DFT results

r2SCAN run on monoclinic Mn2TiS4 (Cm, no. 8) finished: elastic constant (C44) = 30.6 GPa, elastic constant (C55) = 31.3 GPa, elastic constant (C66) = 25.9 GPa, elastic constant (C15) = 4.2 GPa, elastic constant (C25) = -0.7 GPa, elastic constant (C35) = -2.3 GPa
r2SCAN run on rhombohedral Mg4Rh2Ag (R-3m, no. 166) finished: elastic constant (C11) = 144 GPa, elastic constant (C12) = 71.4 GPa, elastic constant (C13) = 54.4 GPa, elastic constant (C33) = 106 GPa, elastic constant (C44) = 31.9 GPa, elastic constant (C14) = 2.2 GPa
r2SCAN run on orthorhombic Bi2Ga4O9 (Pbam, no. 55) finished: elastic constant (C44) = 68.3 GPa, elastic constant (C55) = 45.3 GPa, elastic constant (C66) = 77.3 GPa
r2SCAN run on tetragonal YCoSb2 (P4/nmm, no. 129) finished: elastic constant (C11) = 146 GPa, elastic constant (C12) = 57.1 GPa, elastic constant (C13) = 44.3 GPa, elastic constant (C33) = 122 GPa, elastic constant (C44) = 38.4 GPa, elastic constant (C66) = 55.6 GPa
r2SCAN run on SrCrO4 (P21/c) finished: elastic constant (C11) = 132 GPa, elastic constant (C12) = 29.5 GPa, elastic constant (C13) = 33.0 GPa, elastic constant (C22) = 125 GPa, elastic constant (C23) = 36.6 GPa, elastic constant (C33) = 103 GPa
r2SCAN run on orthorhombic SrLaGa4 (Immm, no. 71) finished: elastic constant (C11) = 149 GPa, elastic constant (C12) = 33.7 GPa, elastic constant (C13) = 22.9 GPa, elastic constant (C22) = 136 GPa, elastic constant (C23) = 27.3 GPa, elastic constant (C33) = 97.8 GPa
r2SCAN run on CrCoRu (P21/m) finished: elastic constant (C44) = 99.6 GPa, elastic constant (C55) = 103 GPa, elastic constant (C66) = 90.0 GPa, elastic constant (C15) = -20.7 GPa, elastic constant (C25) = 6.3 GPa, elastic constant (C35) = -2.9 GPa
r2SCAN run on triclinic Eu2(C2O4)(HPO3)2·4H2O (P-1, no. 2) finished: elastic constant (C45) = -3.5 GPa, elastic constant (C46) = 1.0 GPa, elastic constant (C56) = 1.9 GPa
r2SCAN+rVV10 run on tetragonal CH3EuO7S (P4_1, no. 76) finished: elastic constant (C16) = 3.5 GPa
r2SCAN+U+rVV10 run on tetragonal CrV3O10 (P-4m2, no. 115) finished: elastic constant (C11) = 232 GPa, elastic constant (C12) = 74.2 GPa, elastic constant (C13) = 38.8 GPa, elastic constant (C33) = 54.1 GPa, elastic constant (C44) = 28.9 GPa, elastic constant (C66) = 52.0 GPa
r2SCAN run on monoclinic Li3Cu2O4 (C2/m, no. 12) finished: elastic constant (C46) = -14.1 GPa
r2SCAN+rVV10 run on monoclinic manganese bismuth telluride (Bi2MnTe4) (C2/m, no. 12) finished: elastic constant (C11) = 56.6 GPa, elastic constant (C12) = 26.5 GPa, elastic constant (C13) = 18.4 GPa, elastic constant (C22) = 66.5 GPa, elastic constant (C23) = 17.2 GPa, elastic constant (C33) = 42.0 GPa
r2SCAN+rVV10 run on rhombohedral In2BiTe (R-3m, no. 166) finished: elastic constant (C11) = 76.1 GPa, elastic constant (C12) = 34.7 GPa, elastic constant (C13) = 41.1 GPa, elastic constant (C33) = 71.8 GPa, elastic constant (C44) = 28.1 GPa, elastic constant (C14) = 10.4 GPa
r2SCAN run on Nb4Rh3Pt2 (C2/m) finished: elastic constant (C44) = 139 GPa, elastic constant (C55) = 95.9 GPa, elastic constant (C66) = 129 GPa, elastic constant (C15) = 11.7 GPa, elastic constant (C25) = 3.2 GPa, elastic constant (C35) = -29.2 GPa
r2SCAN run on tetragonal Ba2InGa3Sn4 (P-4m2, no. 115) finished: elastic constant (C11) = 58.7 GPa, elastic constant (C12) = 53.4 GPa, elastic constant (C13) = 24.9 GPa, elastic constant (C33) = 76.8 GPa, elastic constant (C44) = 25.0 GPa, elastic constant (C66) = 11.2 GPa
r2SCAN+rVV10 run on monoclinic C2H5Cu2N5O5S (P2_1/c, no. 14) finished: elastic constant (C46) = -3.6 GPa
r2SCAN run on tetragonal Mg4RhAg (P4/mmm, no. 123) finished: elastic constant (C11) = 120 GPa, elastic constant (C12) = 56.2 GPa, elastic constant (C13) = 49.9 GPa, elastic constant (C33) = 73.4 GPa, elastic constant (C44) = 63.7 GPa, elastic constant (C66) = 57.7 GPa
r2SCAN run on rhombohedral BaAl2As2O7 (R32, no. 155) finished: elastic constant (C11) = 141 GPa, elastic constant (C12) = 61.1 GPa, elastic constant (C13) = 38.9 GPa, elastic constant (C33) = 88.7 GPa, elastic constant (C44) = 14.0 GPa, elastic constant (C14) = 3.3 GPa
r2SCAN+U run on triclinic Sr5Cr3F19 (P1, no. 1) finished: elastic constant (C44) = 36.7 GPa, elastic constant (C55) = 14.9 GPa, elastic constant (C66) = 13.7 GPa, elastic constant (C14) = 0.3 GPa, elastic constant (C15) = 2.5 GPa, elastic constant (C16) = -0.2 GPa
r2SCAN+U run on orthorhombic Mg2NiO3 (Immm, no. 71) finished: elastic constant (C44) = 130 GPa, elastic constant (C55) = 115 GPa, elastic constant (C66) = 133 GPa
r2SCAN run on CsCa(N3)3·H2O (P-1) finished: elastic constant (C24) = 0.4 GPa, elastic constant (C25) = 2.4 GPa, elastic constant (C26) = 1.6 GPa, elastic constant (C34) = -2.6 GPa, elastic constant (C35) = 1.6 GPa, elastic constant (C36) = 1.7 GPa
r2SCAN run on monoclinic Rh5CuIn6 (P2/m, no. 10) finished: elastic constant (C44) = 70.3 GPa, elastic constant (C55) = 25.6 GPa, elastic constant (C66) = 74.5 GPa, elastic constant (C15) = -14.4 GPa, elastic constant (C25) = 9.6 GPa, elastic constant (C35) = -3.0 GPa
r2SCAN run on tetragonal V7Rh (I4/mmm, no. 139) finished: elastic constant (C11) = 295 GPa, elastic constant (C12) = 196 GPa, elastic constant (C13) = 151 GPa, elastic constant (C33) = 342 GPa, elastic constant (C44) = 52.1 GPa, elastic constant (C66) = 113 GPa
r2SCAN run on orthorhombic Ta2V3B6 (Cmmm, no. 65) finished: elastic constant (C11) = 641 GPa, elastic constant (C12) = 110 GPa, elastic constant (C13) = 149 GPa, elastic constant (C22) = 626 GPa, elastic constant (C23) = 171 GPa, elastic constant (C33) = 500 GPa